Simulation summary

r2SCAN+D3(BJ) predicts that hexagonal titanium selenide TiSe2 (#186) (-3% biaxial strain in the (0001) plane) has a density of states within about 0.2 eV of the Fermi energy of 0.282 states/eV per atom, a strain energy per atom of 19.40 meV/atom and a direction-averaged in-plane stress σip (positive for tension) of -4.390 GPa.

DFT (PBEsol) predicts that orthorhombic intermetallic IrCoRhAl4 (#38) (+2% biaxial strain in the (001) plane, other dimensions held) has a density of states within about 0.2 eV of the Fermi energy of 0.466 states/eV per atom, a strain energy per atom of 13.89 meV/atom and a direction-averaged in-plane stress σip (positive for tension) of 7.478 GPa.

PET-OMat-S (machine-learned potential) predicts that cubic intermetallic ZrTiCo2 (#225) has a Voigt–Reuss–Hill shear modulus of 51.60 GPa, a Hill-averaged Young's modulus of 137.5 GPa, a C11 of 215.1 GPa, a C12 of 97.11 GPa, a C44 of 47.19 GPa and a Poisson's ratio (Voigt–Reuss–Hill average) of 0.332.

DFT (PBEsol) gives hexagonal manganese ruthenium germanide MnRuGe (#194) (on the lattice of MnCoGe) a density of states within about 0.2 eV of the Fermi energy of 0.517 states/eV per atom, a spin polarization P close to the Fermi level of -6.91 %, a largest single-site spin moment (m_max) of 2.304 μB, a magnetocrystalline anisotropy per atom (positive favours an easy axis over an easy plane) of -0.017 meV/atom, a magnetocrystalline anisotropy energy per unit volume (positive values favor an easy axis) of -0.237 MJ/m³ and an orbital moment m_orb of the most strongly magnetic element of 0.018 μB.

TASK gives tetragonal MgCu2Sr2O2Se2 (#139) a calculated Eg (direct) of 2.453 eV.

DFT (PBEsol) gives monoclinic AlInGe2O7 (#12) a ΔEf of -2.03 eV per atom.

DFT (LDA) predicts that hexagonal lithium tantalum oxide LiTaO2 (#194) has a ΔEf of -2.77 eV per atom.

DFT (r2SCAN) predicts that Rh3PO7 (R3m) (remark: doubtful: the average over energy may be far from the value at the Fermi level itself, and can even change the other way) has a density of states within about 0.4 eV of the Fermi energy of 0.480 states/eV per atom.

DFT (r2SCAN) predicts that tetragonal intermetallic VCr7 (#139) (at 4 GPa) has a mean atomic volume of 11.4 Å³/atom.

PBEsol+D3(BJ) predicts that monoclinic C22Br14 (#12) (remark: doubtful) has an orientationally averaged effective hole mass (harmonic average) of 2.330 mₑ.

rev-vdW-DF2 gives tetragonal intermetallic LiMgPdSn (#129) a calculated band gap of 0.00 eV.

DFT (r2SCAN) predicts that Mg2SnS4 (I-42m) (remark: doubtful) has an orientationally averaged effective hole mass (harmonic average) of 0.803 mₑ.

DFT (LDA) predicts that cubic intermetallic NbCu7 (#225) has a density of states within about 0.2 eV of the Fermi energy of 0.943 states/eV per atom, a spin polarization P close to the Fermi level of 5.47 % and a largest single-site spin moment (m_max) of 0.516 μB.

SOGGA11 gives tetragonal B4P3Bi (#121) an orientationally averaged effective hole mass (harmonic average) of 0.274 mₑ, a Voigt–Reuss–Hill shear modulus of 123.7 GPa, a Hill-averaged Young's modulus of 289.6 GPa, a C11 of 276.6 GPa and a C12 of 79.32 GPa.

hybrid DFT (HSE06) gives Sn2SeTe (Pmn21) (+1.6% uniaxial strain along [100]) a calculated band gap of 0.85 eV.

PET-OMat-S (machine-learned potential) predicts that NiAg2Cu5 (Pmmm) has a mean atomic volume of 13.2 Å³/atom.

DFT (PBEsol) gives In4AlAs5 (Cm) (-1.5% biaxial strain in the (100) plane) a mean atomic volume of 26.6 Å³/atom.

PBEsol+SOC predicts that tetragonal manganese indium germanide MnInGe (#107) has a density of states within about 0.2 eV of the Fermi energy of 0.815 states/eV per atom, a largest single-site spin moment (m_max) of 2.951 μB and a maximum absolute site-resolved orbital moment m_orb of 0.033 μB.

SOGGA gives trigonal NbHfCSb (#164) a mean atomic volume of 16.0 Å³/atom.

PET-OMAD-S (machine-learned potential) gives Ti2VMo2 (R-3m) a compression modulus of 166 GPa.

PET-MAD-S 1.6 (machine-learned potential) gives hexagonal intermetallic LaZnGa (#186) (remark: without LO-TO splitting) a highest phonon wavenumber at q = 0 (without LO–TO splitting) of 165 1/cm.

DFT (PBEsol) predicts that monoclinic intermetallic TaCr2Mo8 (#12) has a lowest zone-centre optic mode frequency (negative when imaginary) of 145.5 1/cm.

DFT (LDA) gives rhombohedral barium chromium fluoride BaCrF6 (#166) (spins alternating (10-10) planes) (remark: doubtful: it includes the strain energy of another functional's geometry) an energy referenced to the state obtained from a ferromagnetic (FM) initial guess of 15.75 meV per Cr atom.

hybrid DFT (HSE06) predicts that tetragonal intermetallic Rh8Ag (#139) (on the lattice of Pt8Ag) has a density of states within about 0.2 eV of the Fermi energy of 0.914 states/eV per atom.

hybrid DFT (HSE06) predicts that tetragonal indium nitride InN (#136) (-0.5% biaxial strain in the (001) plane) has a lattice strain perpendicular to the (001) planes of 0.417 %.

HSE06+D3(BJ) predicts that C4H10N2S4 (P21/c) (+1.5% shear strain between [010] and [001]) has a calculated band gap of 1.33 eV.

DFT (PBEsol) predicts that tetragonal RbO4Cl (#137) (on the lattice of CsO4Cl) (remark: without LO-TO splitting) has a highest phonon wavenumber at q = 0 (without LO–TO splitting) of 1079 1/cm.

PBEsol+DMFT gives cubic intermetallic WNi4Al (#216) (on the lattice of WMn4Al) a calculated band gap of 0.00 eV.

DFT (r2SCAN) gives orthorhombic tantalum titanium molybdenum silicide Ta2TiMoSi4 (#25) (+0.5% uniaxial strain along [010]) a calculated band gap of 0.00 eV.

DFT (r2SCAN) predicts that IrNi4 (Immm) has a total magnetic moment per atom of 0.69 Bohr magnetons per atom.

DFT (PBEsol) gives cubic yttrium manganese sulfide Y2MnS4 (#227) (+3% uniaxial strain along [001], other dimensions held) a calculated band gap of 0.75 eV.

SevenNet-0 (machine-learned potential) gives CsLaOTe (R3m) (remark: without LO-TO splitting) a highest phonon wavenumber at q = 0 (without LO–TO splitting) of 242 1/cm.